Calculations on Ba2Sr2SbBr5 (space group Immm) with GGA-PBEsol yield a longitudinal wave velocity of the polycrystalline aggregate of 3.034 km/s, an isotropic aggregate VS of 1.659 km/s and a Debye temperature ΘD from the average sound velocity of 164.9 K.

Calculations on CdMgO4Zn2 (space group I-4m2) ((001)-plane biaxial strain: +1%) with HSE yield a computed lowest direct band-gap energy E_dir of 3.517 eV.

With HSE, we obtain for Ta3C2Si (space group P63/mmc) an electronic density of states near the Fermi level (within about 0.4 eV) of 0.388 states/eV per atom.

With DD-RSH-CAM, we obtain for Ca3Zn3BiAs2H3 (space group R3) (on the lattice of Ca3Zn3BiSb2H3) a computed energy gap of 1.68 eV.

With PET-OMAD-S (machine-learned potential), we obtain for TaNbPt3 (space group Cmcm) (remark: without LO-TO splitting) a highest-frequency Γ mode without LO–TO splitting of 233 1/cm.

Calculations on Cd3Cu (space group Pmm2) (at the lattice parameters of Ag3Cu) with r²SCAN yield a computed energy gap of 0.00 eV.

Calculations on CsAgAsCl6 (space group C2) (+1% uniaxial strain along [001]) with GGA-PBEsol yield a mean atomic volume of 32.7 Å^3/atom.

With PBEsol+D3, we obtain for MgO2 (space group Pa-3) (-4.5% biaxial strain in the (001) plane) (remark: without LO-TO splitting) a highest-frequency Γ mode without LO–TO splitting of 925 1/cm.

With rev-vdW-DF2, we obtain for Ti3Pt3Ge2Sn (space group I-4m2) (remark: doubtful: it includes the strain energy of another functional's geometry) a formation energy of -0.80 eV per atom.

With LAK, we obtain for Cu2MgTa (space group P4/mmm) an electronic density of states near the Fermi level (within about 0.2 eV) of 0.560 states/eV per atom and an average Fermi velocity of 6.072 10⁵ m/s.

Calculations on BiP2SeY4 (space group P2/m) with MACE-MPA-0 (machine-learned potential) yield a formation energy of -1.51 eV per atom.

Calculations on Y3PtAg2 (space group P4/mmm) with MACE-MPA-0 (machine-learned potential) yield a mean atomic volume of 23.3 Å^3/atom.

With HSE, we obtain for AuLaPt2 (space group P4/mmm) a formation energy of -0.84 eV per atom.

With GGA-PBEsol, we obtain for Ca2Mg3InZn4 (space group C222) a formation energy of -0.20 eV per atom.

With HSE, we obtain for AgPdPtTa (space group I-4m2) an electronic density of states near the Fermi level (within about 0.2 eV) of 0.732 states/eV per atom and an average Fermi velocity of 2.967 10⁵ m/s.

Calculations on AcLuSe3 (space group Cmcm) with GGA-PBEsol yield an isotropic aggregate VS of 2.051 km/s and a Debye temperature ΘD from the average sound velocity of 227.1 K.

With r²SCAN, we obtain for InLaSi (space group P6_3/mmc) a mean atomic volume of 25.4 Å^3/atom.

With GGA-PBEsol, we obtain for CdCuLa2 (space group Amm2) a wavenumber of the lowest-lying optical phonon at the Brillouin zone centre (negative if imaginary) of 63.06 1/cm.

With HSE06+D3(BJ), we obtain for sulfur trioxide (space group P2_1/c) a wavenumber of the lowest-lying optical phonon at the Brillouin zone centre (negative if imaginary) of 41.85 1/cm.

Calculations on As2GaIn5N2P2 (space group P1) with HSE yield an electronic density of states near the Fermi level (within about 0.4 eV) of 0.033 states/eV per atom and an E_mix (ref. Ga3NPAs and In3NPAs, both Cm) of 32.52 meV atom⁻¹.

With r²SCAN, we obtain for Ag2HgCl3I (space group P1) a mean atomic volume of 31.0 Å^3/atom.

With HSE, we obtain for Al2Ga4P5Sb (space group P3m1) a mean atomic volume of 21.8 Å^3/atom.

Calculations on GeSi3Ti4Y4 (space group I4mm) with DFT-LDA (remark: doubtful: it includes the strain energy of another functional's geometry) yield a formation energy of -0.73 eV per atom.

Calculations on AsCaLi (space group P-6m2) with GGA-PBEsol (remark: without LO-TO splitting) yield a highest-frequency Γ mode without LO–TO splitting of 458 1/cm.